AgCuInGaSe4 in No. 82, biaxially strained by +1% in the (100) plane
functional: r2SCAN0
theoretical VBM–CBM gap: 1.91 eV

Hg3SeTe2 in I-4m2, +2.4% shear strain between [100] and [001]
functional: MS2
strain energy Es: 1.138 meV per atom
shear stress σs: 0.475 GPa

CsGeSbI6 in No. 149
functional: HSE06
K0: 9 GPa

Ti5Co6Cu in No. 71, [001] axis strained uniaxially by -3%
functional: MACE-MPA-0 (machine-learned potential)
atomic volume: 12.7 Å³/atom

HgSnS in P3m1
functional: PBEsol
remark: doubtful: it relaxed to a cell whose proportions differ from the given one's by over 8%
E_f: -0.23 eV/atom

Cu4ZnCdGe2S2Se6 in Cm, at 1.5 GPa
functional: HSE06
atomic volume: 21.4 Å³/atom

α-strontium metasilicate, [010] axis strained uniaxially by +1.2%
functional: PET-OMat-S (machine-learned potential)
strain energy Es: 0.529 meV per atom
uniaxial normal stress (compression negative): 0.911 GPa

Mg8SeTe7 in Fmm2
functional: r2SCAN+D3(BJ)
average electron effective mass: 0.22 m_e

NbSe2Cl2, sheet
functional: LDA
theoretical VBM–CBM gap: 1.12 eV

ordered MnIr2Ga0.5Al0.5 in No. 123
functional: PBEsol
C11: 426.7 GPa
C12: 118.4 GPa
C13: 216.4 GPa
C33: 330.3 GPa
C44: 153.7 GPa
Hill-averaged Poisson ratio: 0.321

V3Mo13 in No. 38
functional: PET-MAD-S 1.6 (machine-learned potential)
GH: 95.90 GPa
aggregate Young's modulus Y (VRH): 244.5 GPa
Hill-averaged Poisson ratio: 0.275
polycrystalline longitudinal sound velocity: 5.686 km s⁻¹
speed of sound (shear waves, polycrystal): 3.170 km s⁻¹
Debye temperature ΘD from the average sound velocity: 423.9 K

TiCrP in No. 189, biaxially strained by +2.4% in the (0001) plane
functional: HSEsol
D(E) averaged from about 0.2 eV below to about 0.2 eV above EF: 0.297 states/eV per atom
strain energy Es: 21.10 meV per atom
average in-plane stress (σxx + σyy)/2 (tensile > 0): 11.25 GPa

ordered BeHgSe1.5Te0.5 in No. 8
functional: PET-OMat-S (machine-learned potential)
K0: 48 GPa

Pt6NiBi in No. 123
functional: PBEsol
theoretical VBM–CBM gap: 0.00 eV

antimonyl iodide (SbOI) in No. 129
functional: HSE03
theoretical lowest direct band-gap energy E_dir: 2.233 eV
median energy of optical transitions: 4.962 eV

AlB2-type titanium diboride in No. 191
functional: RPA@PBEsol
remark: doubtful: it includes the strain energy of another functional's geometry
E_f: -1.06 eV/atom
measured: formation enthalpy = -292.6 kJ/mol (298 K)

ordered In0.4Ga0.6P0.8As0.2 in No. 8, P = 4 GPa
functional: HSE06
d_max from Ga to its first coordination shell: 2.412 Å
relative volume variation: -4.617 %

CaFeOTe in No. 63
functional: MACE-MPA-0 (machine-learned potential)
atomic volume: 21.0 Å³/atom

Ba4Zn2PNAs2 in No. 6, biaxially strained by -1% in the (001) plane
functional: SevenNet-l3i5 (machine-learned potential)
strain energy Es: 0.909 meV per atom
average in-plane stress (σxx + σyy)/2 (tensile > 0): -0.479 GPa

CuInOTe in No. 129
functional: r2SCAN
D(E) averaged from about 0.2 eV below to about 0.2 eV above EF: 0.332 states/eV per atom

CuCdGaS3 in No. 9, P1-ordered, unlike-pair fraction 71%
functional: AM05
remark: doubtful: it includes the strain energy of another functional's geometry
energy relative to the Cm ordering: 1.395 meV per atom

Na2ZnSnSe4 in I-42m, at 1 GPa
functional: r2SCAN
atomic volume: 23.5 Å³/atom

RbCuCaS2 in No. 67
functional: HSE06
E_f: -1.30 eV/atom

Si2CP4 in No. 41
functional: PBEsol
D(E) averaged from about 0.4 eV below to about 0.4 eV above EF: 0.151 states/eV per atom